A Sn-on-Se substitution (site 4 of 4) in 6R-TaSe₂ in R3m (25% Sn doping) was studied in r2SCAN+rVV10, where its unit cell dimension a equals 3.388 Å, its lattice constant c equals 38.34 Å, its doped-site bond distance d_avg, averaged over the 3 nearest neighbours equals 2.913 Å and its atomic volume change ΔΩ/Ω0 equals -3.852 %.
Within DFT (r2SCAN), the neutral Br vacancy in Li₆PO₅Br in F-43m (supercell size: 52 atoms) is found to have an average outward breathing displacement of the defect's nearest neighbours of -0.008 Å and a max. displacement of host atoms of 0.009 Å.
Within r2SCAN+D3(BJ), a Sb-on-Pt substitution in CaPtF₆ in R-3 (on 1 of 4 sublattice sites) is found to have a total spin moment ms of the cell of 1 Bohr magnetons and a maximum local spin moment of 0.240 Bohr magnetons.
A two-dimensional structure of Hf₃S₂SeTe₃ was studied in HSE12 (remark: doubtful), where its electron affinity χ equals 4.52 eV.
AcZnPO(100) surface in P4/nmm (6.1 Å slab) was studied in HISS, where its calculated smallest direct gap equals 1.662 eV.
A two-dimensional structure of Mo₂ReSSe₅ in Cm (2-layer slab) was studied in HISS (remark: doubtful), where its work function φ equals 4.13 eV.
MgSc₂Se(11-20) surface in R-3m (7.2 Å slab) was studied in DFT (PBEsol), where its specific surface energy equals 1.02 J/m².
LaYSeS in R3m was studied in GAM, where its density of states within about 0.4 eV of the Fermi energy equals 0.728 states/eV per atom.